1. TiOF [P4/mmm], wavelength: 633, thickness: 10: r2SCAN, from the optical spectrum plasma frequency of the Drude term 5.47 eV